First-principles data

Si0.5Ge0.5(100) whose mixed Si-Ge dimers bear OH on Si and H on Ge, on alternating sides of the row, reaction Ge-H* + Ru(EtCp)2 → Ge-Ru(EtCp)* + EtCpH (Ru(EtCp)2 = bis(ethylcyclopentadienyl)ruthenium), 1.22 nm² cell, gas at 10 Pa
functional: transition-state theory on optB88-vdW//r2SCAN+rVV10
remark: not checked against measurements; one random arrangement of the alloy
Ea for desorption of the gaseous product (Arrhenius, 250 °C): 1.67 eV
log10 k_des (k_des in s⁻¹) for the gaseous product at 250 °C: 3.3

OH-terminated wurtzite ZnO(0001) with a bridging hydroxyl density of 5.6 nm⁻², reaction [C6H6N]* + MoO2Cl2 → Cl* + [C6H6N]MoO2Cl at a full inhibitor layer of aniline (bound by aniline + OH* → C6H6N* + H2O; 4.9 per nm²), 1.44 nm² cell
functional: HSE06-D3(BJ)//r2SCAN+rVV10
remark: not checked against measurements; in the adsorbed product the ligand only bridges to the surface; other bonds change too; the polar slab has an unscreened field
reaction energy to the adsorbed products, relative to the separated reactants: -0.47 eV

a-SiO2 with an OH site density of 4.1 sites/nm², reaction O-[C3H9Si]* + Ru(EtCp)(NC4H4) → O-Ru(NC4H4)* + [C3H9Si]EtCp (Ru(EtCp)(NC4H4) = (ethylcyclopentadienyl)(pyrrolyl)ruthenium) at a full inhibitor layer of (dimethylamino)trimethylsilane (bound by SiMe3(NMe2) + H* → SiC3H9* + C2H7N; 2.8 per nm²), less one molecule per cell,, 1.45 nm² cell
functional: HSE06-D3(BJ)//r2SCAN+rVV10
remark: not checked against measurements; a higher saddle may lie on the way; from a constrained structure, not a true saddle; one patch of a glass that a learned potential made; the slab has a lower form
transition-state energy referenced to the reactants at infinite separation: 3.38 eV
activation energy Ea referenced to the adsorbed state: 4.17 eV

amorphous HfO2 with a surface F density of 6.7 nm⁻², reaction Mo(CO)6 → Mo(CO)5* + CO, 1.19 nm² cell
functional: ωB97M-V//r2SCAN+rVV10
remark: r2SCAN+rVV10 missed its lab check on barriers; includes a rearrangement of the surface; one patch of a glass that a learned potential made; the slab has a lower form
activation energy Ea referenced to the adsorbed state: 1.48 eV

clean (110) surface of molybdenum, reaction MoF6 → MoF6* (between the inhibitors) at a full inhibitor layer of trimethoxy(propyl)silane (bound by Si(nPr)(OMe)3 → SiC5H13O2* + CH2O* + ½ H2; 2.0 per nm²), 1.54 nm² cell
functional: rev-vdW-DF2//r2SCAN+rVV10
remark: not checked against measurements; other bonds change too
reaction energy to the adsorbed products, relative to the separated reactants: -3.24 eV

clean (110) surface of tungsten, reaction HfCpCl3 → Hf(C5H5)Cl2* + Cl* (HfCpCl3 = trichloro(cyclopentadienyl)hafnium) at a full inhibitor layer of aniline (bound by aniline → C6H6N* + ½ H2; 2.7 per nm²), 1.48 nm² cell
functional: optB88-vdW//r2SCAN+rVV10
remark: not checked against measurements
reaction energy to the adsorbed products, relative to the separated reactants: -0.72 eV

clean NiSi(010) facet (space group No. 62 in the Pnma setting, shortest lattice vector b), reaction Ru(dmbd)(CO)3 → C9H9O3Ru* + H* (by C-H scission; Ru(dmbd)(CO)3 = tricarbonyl(2,3-dimethylbutadiene)ruthenium), 1.13 nm² cell
functional: r2SCAN+rVV10
remark: this method missed its lab check on barriers; a lower path may exist; a lower, reacted state exists; includes a rearrangement of the surface; the slab has a lower form
activation energy Ea referenced to the adsorbed state: 1.36 eV

clean (0001) surface of ruthenium, tris(acetylacetonato)ruthenium adsorbed on a full inhibitor layer of butanethiol (bound by BuSH → C4H9S* + ½ H2; 5.7 per nm²), less one molecule per cell,, 1.57 nm² cell
functional: r2SCAN+rVV10
remark: not checked against measurements
molecular adsorption energy (negative if bound): -0.91 eV

bare C54-TiSi2(001), reaction MoO2Cl2 → MoOCl2* + O* at a full inhibitor layer of ethanol (bound by EtOH → C2H5O* + H*; 5.1 per nm²), 1.57 nm² cell, gas at 10 Pa
functional: transition-state theory on r2SCAN+rVV10
remark: not checked against measurements; from a constrained structure, not a true saddle; the inhibitors move aside, over an unknown barrier; the slab has a lower form; the top may be a constrained point on the way into the layer; with estimated vibrations
Ea(from adsorbed state, 400 °C) in the Arrhenius rate law: 0.25 eV
log10(A / s⁻¹) for the reaction from the adsorbed state at 400 °C: 10.8
log10 of the first-order rate constant for reaction of the adsorbed species, in s⁻¹, at 400 °C: 8.9
log10 kr (reverse reaction, kr in s⁻¹) at 400 °C: -1.5
log10 of the one-way (forward) rate per site in s⁻¹ at 400 °C, with no reverse reaction: -0.3

amorphous Si3N4 with 4.3 F and 4.3 NH per nm², reaction Mo(PhEt)2 → Mo(PhEt)* + PhEt (Mo(PhEt)2 = bis(ethylbenzene)molybdenum), 1.16 nm² cell
functional: HSE06-D3(BJ)//r2SCAN+rVV10
remark: r2SCAN+rVV10 missed its lab check on barriers; a lower path may exist; crowded by its periodic images; from a constrained structure, not a true saddle; its edge-sharing tetrahedra may be unusually reactive; one patch of a glass that a learned potential made; the slab has a lower form
activation energy Ea referenced to the adsorbed state: 2.04 eV

amorphous MoO3 with 4.1 OH per nm² (a model of molybdenum's native oxide), reaction O-H* + Ru(EtCp)2 → O-Ru(EtCp)* + EtCpH (Ru(EtCp)2 = bis(ethylcyclopentadienyl)ruthenium) at a full inhibitor layer of bis(dimethylamino)dimethylsilane (bound by SiMe2(NMe2)2 + H* → SiC4H12N* + C2H7N; 2.0 per nm²), 1.46 nm² cell
functional: r2SCAN+rVV10
remark: not checked against measurements; a spectator ligand has slipped on or left its metal; one patch of a glass that a learned potential made
reaction energy to the adsorbed products, relative to the separated reactants: 1.59 eV

bare CoSi2(111), ending in a Si-Co-Si trilayer, reaction Mo(CO)6 → Mo(CO)5* + CO*, 1.10 nm² cell, gas at 10 Pa
functional: transition-state theory on rev-vdW-DF2//r2SCAN+rVV10
remark: this method missed its lab check on sticking probabilities; a higher saddle may lie on the way; a lower, reacted state exists; includes a rearrangement of the surface; other bonds change too; the adsorbed molecule has a nearly broken bond; the product can fall back, so it assumes a further step that takes 1 s
log10 of the net turnover frequency in s⁻¹ at 150 °C, neglecting competing reactions: -1.7
log10 of the net turnover frequency in s⁻¹ at 250 °C, neglecting competing reactions: -4.4
log10 of the net turnover frequency in s⁻¹ at 350 °C, neglecting competing reactions: -6.3
log10 of the net turnover frequency in s⁻¹ at 450 °C, neglecting competing reactions: -7.6

clean (110) surface of tantalum, HfCl4 adsorbed on a full inhibitor layer of aniline (bound by aniline → C6H6N* + ½ H2; 2.4 per nm²), 1.23 nm² cell
functional: transition-state theory on rev-vdW-DF2//r2SCAN+rVV10
remark: not checked against measurements; with estimated vibrations
Arrhenius desorption activation energy of the intact molecule at 250 °C: 0.71 eV
log10 of the rate coefficient for molecular desorption in s⁻¹ at 150 °C: 9.4
log10 of the rate coefficient for molecular desorption in s⁻¹ at 250 °C: 11.1
log10 of the rate coefficient for molecular desorption in s⁻¹ at 350 °C: 12.2

w-CoO(0001) with a bridging OH density of 5.7 × 10¹⁴ cm⁻² (Co native oxide model), reaction [C2H3O2]* + MoCl5 → Cl* + [C2H3O2]MoCl4* at a full inhibitor layer of acetic acid (bound by AcOH + OH* → C2H3O2* + H2O; 5.7 per nm²), 1.40 nm² cell
functional: r2SCAN+rVV10
remark: not checked against measurements; from a constrained structure, not a true saddle; its electronic state is in doubt; the top may be a constrained point on the way into the layer
transition-state energy referenced to the reactants at infinite separation: 0.11 eV

TiN(111), with a full layer of O in the places of the next N, and H on one O in three, reaction O-H* + Hf(MeCp)2Me(OMe) → O-Hf(MeCp)2Me* + MeOH (Hf(MeCp)2Me(OMe) = methoxo(methyl)bis(methylcyclopentadienyl)hafnium), 1.62 nm² cell
functional: optB88-vdW//r2SCAN+rVV10
remark: not checked against measurements
reaction energy to the adsorbed products, relative to the separated reactants: -0.70 eV
reaction energy from the separated reactants to the separated products: 0.12 eV
overall energy change from isolated reactants to isolated products (with annealing of the surface): -0.09 eV
desorption energy E_des of the gas-phase product: 0.82 eV

H-passivated Ge(100)-2×1 with each dimer atom bonded to one H, reaction Ge-H* + SiCl4 → Ge-SiCl3* + HCl, 1.28 nm² cell, gas at 10 Pa
functional: transition-state theory on r2SCAN+rVV10
remark: this method missed its lab check on sticking probabilities; with estimated vibrations
log10 of the net turnover frequency in s⁻¹ at 150 °C, neglecting competing reactions: -17.4
log10 of the net turnover frequency in s⁻¹ at 250 °C, neglecting competing reactions: -14.0
log10 of the net turnover frequency in s⁻¹ at 350 °C, neglecting competing reactions: -11.6
log10 of the net turnover frequency in s⁻¹ at 450 °C, neglecting competing reactions: -9.9

clean (111) surface of platinum, MoO2Cl2 adsorbed on a full inhibitor layer of pyridine (bound by pyridine → C5H4N* + ½ H2; 4.2 per nm²), 1.67 nm² cell
functional: optB88-vdW//r2SCAN+rVV10
remark: not checked against measurements; the adsorbed precursor is ionized, so this holds only at about one per cell
molecular adsorption energy (negative if bound): -1.05 eV

clean (111) surface of copper, tricarbonyl(trimethylenemethane)ruthenium adsorbed on a full inhibitor layer of imidazole (bound by imidazole → C3H3N2* + ½ H2; 6.1 per nm²), 1.48 nm² cell, gas at 10 Pa
functional: transition-state theory on rev-vdW-DF2//r2SCAN+rVV10
remark: not checked against measurements; with estimated vibrations
log10 of the equilibrium site occupancy (fraction of sites) by the intact molecule at 250 °C, neglecting reactions: -10.7

amorphous WO3 with 4.1 OH per nm² (a model of tungsten's native oxide), reaction C4H10O3P* + H2 → BuPO3H2 + H* at a full inhibitor layer of butylphosphonic acid (bound by BuPO3H2 + OH* → PC4H10O3* + H2O; 1.4 per nm²), 1.46 nm² cell, gas at 10 Pa
functional: transition-state theory on HSE06-D3(BJ)//r2SCAN+rVV10
remark: r2SCAN+rVV10 missed its lab check on layers' densities and losses; one patch of a glass that a learned potential made; other bonds change too
Ea for desorption of the gaseous product (Arrhenius, 250 °C): 1.23 eV
log10 k_des (k_des in s⁻¹) for the gaseous product at 250 °C: 8.7

(NH2 + H)/Si(100)-(2×1) (1 NH2 and 1 H per dimer, all NH2 on the same side of the row), reaction N-H* + HfCl4 → N-HfCl3* + HCl at a full inhibitor layer of butanethiol (bound by BuSH + NH2* → C4H9S* + NH3; 3.4 per nm²), less one molecule per cell,, 1.18 nm² cell, gas at 10 Pa
functional: transition-state theory on r2SCAN+rVV10
remark: not checked against measurements; with estimated vibrations
Ea for desorption of the gaseous product (Arrhenius, 250 °C): 0.23 eV
log10 of the prefactor of desorption of the gaseous product in s⁻¹ at 250 °C: 14.6
log10 k_des (k_des in s⁻¹) for the gaseous product at 250 °C: 12.3

amorphous Al2O3 with a surface F density of 7.2 nm⁻², bis(ethylcyclopentadienyl)ruthenium adsorbed on a full inhibitor layer of aniline (bound by aniline → aniline*; 0.9 per nm²), 1.11 nm² cell
functional: transition-state theory on rev-vdW-DF2//r2SCAN+rVV10
remark: not checked against measurements; one patch of a glass that a learned potential made; the slab has a lower form; with estimated vibrations
Arrhenius desorption activation energy of the intact molecule at 250 °C: 0.67 eV
log10 of the rate coefficient for molecular desorption in s⁻¹ at 150 °C: 10.2
log10 of the rate coefficient for molecular desorption in s⁻¹ at 250 °C: 11.8
log10 of the rate coefficient for molecular desorption in s⁻¹ at 350 °C: 12.8

a-Ta2O5 (4.7 OH nm⁻²) bearing O-Ru(cymene)(chd·H)* from O-H* + Ru(cymene)(chd) → O-Ru(cymene)(chd·H)*, reaction Ru(cymene)(chd·H)* + H2 → RuH(cymene)* + chd·H2, 1.27 nm² cell, gas at 10 Pa
functional: transition-state theory on ωB97M-V//r2SCAN+rVV10
remark: not checked against measurements; a higher saddle may lie on the way; a lower path may exist; one patch of a glass that a learned potential made; other bonds change too; the saddle may be that of another motion; the slab has a lower form
Ea(from adsorbed state, 250 °C) in the Arrhenius rate law: 1.01 eV
log10 of the first-order rate constant for reaction of the adsorbed species, in s⁻¹, at 250 °C: 2.0
log10 kr (reverse reaction, kr in s⁻¹) at 250 °C: 10.1
log10 of the fraction of impinging molecules that react at 250 °C: -10.8

bare Rh(111), reaction Ru(EtCp)2 → C14H17Ru* + H* (by C-H scission; Ru(EtCp)2 = bis(ethylcyclopentadienyl)ruthenium), 0.99 nm² cell
functional: rev-vdW-DF2//r2SCAN+rVV10
remark: r2SCAN+rVV10 missed its lab check on barriers; a higher saddle may lie on the way; crowded by its periodic images; its electronic state is in doubt; r2SCAN+rVV10's magnetism here may be an artefact; the adsorbed molecule has a nearly broken bond
activation energy Ea referenced to the adsorbed state: 0.79 eV

bare cubic-phase TaN(100) with a distortion, reaction Mo(C6H6)2 → C12H11Mo* + H* (by C-H scission, on the surface's metal atoms), 1.54 nm² cell
functional: r2SCAN+rVV10
remark: this method missed its lab check on barriers; a lower, reacted state exists; a structure isn't fully relaxed; the ideal slab's distortion is peculiar to this cell; the saddle may be that of another motion
activation energy Ea referenced to the adsorbed state: 1.71 eV